(10$\bar{1}$0)-oriented 2H-gallium(III) antimonide surface, t$_{film}$ = 11.2 Å | DFT (PBEsol) | surface formation energy: 0.47 J/m2
umangite (Cu$_{3}$Se$_{2}$), (100) facet, t$_{film}$ = 6.2 Å | vdW-DF-C09 (remark: doubtful: it includes the strain energy of another functional's geometry) | surface formation energy: 1.40 J/m2
(110)-oriented NiFeP$_{4}$ surface (#10), t$_{film}$ = 10.0 Å | DFT-LDA (remark: doubtful: it includes the strain energy of another functional's geometry) | surface formation energy: 1.18 J/m2
(100)-oriented Mo$_{2}$SiGe surface (#4), t$_{film}$ = 9.9 Å | PET-OMat-S (machine-learned potential) | surface formation energy: 1.74 J/m2
(100)-oriented CuZrHf surface (#107), t$_{film}$ = 4.7 Å | DFT (PBE) (remark: doubtful: it includes the strain energy of another functional's geometry) | surface formation energy: 2.12 J/m2
MgLaAuAl (F-43m), (110) surface, 10.2 Å film | DFT (PBE) | surface formation energy: 0.80 J/m2
B19 WIr (Pmma), (100) surface, 4.4 Å film | r2SCAN meta-GGA | surface formation energy: 2.70 J/m2
VNbCN (P3m1), (11-20) surface, 7.2 Å film | SevenNet-0 (machine-learned potential) | surface formation energy: 2.05 J/m2
(11$\bar{2}$0)-oriented Al$_{2}$GaSb$_{3}$ surface (#156), t$_{film}$ = 8.8 Å | DFT (PBEsol) (remark: doubtful: it includes the strain energy of another functional's geometry) | surface formation energy: 0.61 J/m2
(11$\bar{2}$0)-oriented GaInAs$_{2}$ surface (#156), t$_{film}$ = 10.5 Å | r²SCAN+D4 (remark: doubtful: it includes the strain energy of another functional's geometry) | surface formation energy: 0.59 J/m2
(11$\bar{2}$0)-oriented Mg$_{2}$SSe surface (#160), t$_{film}$ = 14.2 Å | DFT-LDA | surface formation energy: 0.62 J/m2
(111)-oriented body-centered cubic gold surface, t$_{film}$ = 3.7 Å | PET-OMat-S (machine-learned potential) | surface formation energy: 0.98 J/m2 [lab value: Au (Fm-3m): mean surface energy 1.4 J/m² (solid-vapor)]
zinc-blende ZnSe (F-43m), (110) surface, 8.0 Å film | PET-OMAD-S (machine-learned potential) | surface formation energy: 0.39 J/m2 [lab value: surface energy 0.6 J/m² ((110) face, fracture energy, fracture experiments)]
(110)-oriented ZnMgSe$_{2}$ surface (#123), t$_{film}$ = 13.6 Å | CHGNet 0.3.0 (machine-learned potential) | surface formation energy: 0.12 J/m2
(001)-oriented CuBa$_{2}$O$_{3}$ surface (#71), t$_{film}$ = 6.5 Å | PBE+D3(BJ) (remark: doubtful: it includes the strain energy of another functional's geometry) | surface formation energy: 0.60 J/m2
(110)-oriented niobium monophosphide surface (#109), t$_{film}$ = 5.9 Å | vdW-DF-C09 (remark: doubtful: it includes the strain energy of another functional's geometry) | surface formation energy: 2.68 J/m2
(001)-oriented Al$_{3}$Ag surface (#12), t$_{film}$ = 14.4 Å | EAM (force field) | surface formation energy: 1.03 J/m2
(100)-oriented Al$_{6}$Ni$_{2}$TaTi$_{3}$ surface (#10), t$_{film}$ = 6.7 Å | DFT (PBE) (remark: doubtful: it includes the strain energy of another functional's geometry) | surface formation energy: 1.59 J/m2
(110)-oriented aluminium antimonide surface (#216), t$_{film}$ = 13.2 Å | PBEsol+D3 (remark: doubtful: it includes the strain energy of another functional's geometry) | surface formation energy: 0.79 J/m2
monoclinic HfO2 (P21/c), (001) surface, 10.3 Å film | r2SCAN meta-GGA (remark: doubtful: it includes the strain energy of another functional's geometry) | surface formation energy: 1.73 J/m2
Heusler TiFe2Sn (Fm-3m), (110) surface, 4.2 Å film | r2SCAN meta-GGA (remark: doubtful: it includes the strain energy of another functional's geometry) | surface formation energy: 1.51 J/m2
(11$\bar{2}$0)-oriented In$_{2}$AsSb surface (#156), t$_{film}$ = 9.1 Å | r2SCAN meta-GGA (remark: doubtful: it includes the strain energy of another functional's geometry) | surface formation energy: 0.39 J/m2
(110)-oriented NbTiGe$_{4}$ surface (#22), t$_{film}$ = 8.7 Å | MACE-MPA-0 (machine-learned potential) | surface formation energy: 1.83 J/m2
(100)-oriented θ-aluminum(III) oxide surface (#12), t$_{film}$ = 5.8 Å | DFT (PBE) | surface formation energy: 0.56 J/m2 [lab value: Al2O3 (phase not stated): mean surface energy 0.905 J/m² (polycrystal)]
(010)-oriented AlGaInAs$_{3}$ surface (#8), t$_{film}$ = 8.2 Å | r2SCAN meta-GGA (remark: doubtful: it includes the strain energy of another functional's geometry) | surface formation energy: 0.69 J/m2
Ca2SbBr (P-6m2), (11-20) surface, 7.9 Å film | AM05 | surface formation energy: 0.32 J/m2
CuPt-ordered InAlP2 (R3m), (11-20) surface, 8.1 Å film | PET-OMAD-S (machine-learned potential) | surface formation energy: 0.80 J/m2
Ga2Al3As5 (Cm), (11-20) surface, 4.0 Å film | SCAN (remark: doubtful: it includes the strain energy of another functional's geometry) | surface formation energy: 0.65 J/m2
(001)-oriented Al$_{2}$Co surface (#10), t$_{film}$ = 19.0 Å | DFT-LDA (remark: doubtful: it includes the strain energy of another functional's geometry) | surface formation energy: 2.01 J/m2
(11$\bar{2}$0)-oriented Zn$_{2}$HgMg$_{2}$Te$_{5}$ surface (#160), t$_{film}$ = 6.8 Å | PET-OMat-S (machine-learned potential) | surface formation energy: 0.23 J/m2
MnVC2 (P-6m2), (11-20) surface, 8.0 Å film | DFT-LDA (remark: doubtful: it includes the strain energy of another functional's geometry) | surface formation energy: 3.54 J/m2
(11$\bar{2}$0)-oriented TiSiC$_{2}$ surface (#156), t$_{film}$ = 4.8 Å | DFT (PBE) | surface formation energy: 2.09 J/m2